Simulation summary

1. W(110) with a (2×1) overlayer of 0.5 ML O in threefold hollow sites, reaction [C6H6N]* + MoO2Cl2 → Cl* + [C6H6N]MoO2Cl at a full inhibitor layer of aniline (bound by aniline → C6H6N* + ½ H2; 3.5 per nm²), 1.70 nm² cell, gas at 10 Pa: transition-state theory on optB88-vdW//r²SCAN+rVV10 (remark: not checked against measurements; an unconfirmed saddle; with estimated vibrations) Arrhenius activation energy of the surface reaction starting from the adsorbed state at 400 °C 1.70 eV, log10 of the forward rate constant from the adsorbed state (s⁻¹) at 400 °C -0.9, log10 of the back-reaction rate constant in s⁻¹ at 400 °C 4.3, log10 γ (γ = reaction probability per collision) at 400 °C -15.0
2. amorphous HfO₂ surface with an OH density of 6.7 nm⁻², reaction O-H* + MoCl5 → O-MoCl4* + HCl at a full inhibitor layer of acetylacetone (enol) (bound by Hacac + OH* → C5H7O2* + H2O; 3.3 per nm²), 1.19 nm² cell, gas at 10 Pa: transition-state theory on rev-vdW-DF2//r²SCAN+rVV10 (remark: not checked against measurements; an electron may have moved between the precursor and the surface; from a constrained structure, not a true saddle; one patch of a glass that a learned potential made; the adsorbed precursor is ionized, so this holds only at about one per cell; with estimated vibrations) Arrhenius activation energy of the surface reaction starting from the adsorbed state at 400 °C 1.01 eV, log10 of the forward rate constant from the adsorbed state (s⁻¹) at 400 °C 3.0
3. amorphous SiO₂ surface with an OH density of 4.1 nm⁻², reaction [C7H5O2]* + HfCl4 → Cl* + [C7H5O2]HfCl3 at a full inhibitor layer of benzoic acid (bound by PhCOOH + OH* → C7H5O2* + H2O; 3.4 per nm²), 1.45 nm² cell, gas at 10 Pa: transition-state theory on ωB97M-V//r²SCAN+rVV10 (remark: not checked against measurements; an unconfirmed saddle; one patch of a glass that a learned potential made; the slab has a lower form; with estimated vibrations) Arrhenius activation energy of the surface reaction starting from the adsorbed state at 250 °C 1.36 eV, log10 of the forward rate constant from the adsorbed state (s⁻¹) at 250 °C 0.0, log10 of the back-reaction rate constant in s⁻¹ at 250 °C 5.8, log10 γ (γ = reaction probability per collision) at 250 °C -7.1
4. bare Cu(111), reaction [C4H9S]* + Cu(hfac)2 → hfac* + [C4H9S]Cu(hfac) (Cu(hfac)2 = bis(hexafluoroacetylacetonato)copper) at a full inhibitor layer of butanethiol (bound by BuSH → C4H9S* + ½ H2; 6.1 per nm²), less one molecule per cell,, 1.48 nm² cell, gas at 10 Pa: transition-state theory on optB88-vdW//r²SCAN+rVV10 (remark: not checked against measurements; a surface atom is drawn up, over an unknown barrier; from a constrained structure, not a true saddle; the adsorbed precursor is ionized, so this holds only at about one per cell; with estimated vibrations) Arrhenius activation energy of the surface reaction starting from the adsorbed state at 250 °C 1.99 eV, log10 of the forward rate constant from the adsorbed state (s⁻¹) at 250 °C -5.2
5. clean Ru(0001) surface, reaction Ru(acac)2(CO)2 → Ru(acac)2(CO)* + CO* (Ru(acac)2(CO)2 = bis(acetylacetonato)dicarbonylruthenium) at a full inhibitor layer of acetic acid (bound by AcOH → C2H3O2* + ½ H2; 7.6 per nm²), less one molecule per cell,, 1.57 nm² cell, gas at 10 Pa: transition-state theory on r²SCAN+rVV10 (remark: not checked against measurements; a higher saddle may lie on the way; from a constrained structure, not a true saddle; the inhibitors move aside, over an unknown barrier; the top may be a constrained point on the way into the layer; with estimated vibrations) Arrhenius activation energy of the surface reaction starting from the adsorbed state at 250 °C 2.05 eV, log10(A / s⁻¹) for the reaction from the adsorbed state at 250 °C 11.4, log10 of the forward rate constant from the adsorbed state (s⁻¹) at 250 °C -8.4, log10 of the back-reaction rate constant in s⁻¹ at 250 °C 6.8, log10 of the one-way (forward) rate per site in s⁻¹ at 250 °C, with no reverse reaction -15.0
6. TiN (100), bare, reaction MoCl5 → MoCl4* + Cl* at a full inhibitor layer of phenol (bound by phenol → C6H5O* + ½ H2; 5.6 per nm²), less one molecule per cell,, 1.78 nm² cell, gas at 10 Pa: transition-state theory on rev-vdW-DF2//r²SCAN+rVV10 (remark: not checked against measurements; each molecule is taken to wait as the bound ion; from a constrained structure, not a true saddle; its electronic state is in doubt; the adsorbed precursor is ionized, so this holds only at about one per cell; the top may be a constrained point on the way into the layer; with estimated vibrations) Arrhenius activation energy of the surface reaction starting from the adsorbed state at 400 °C 2.29 eV, log10 of the forward rate constant from the adsorbed state (s⁻¹) at 400 °C -6.0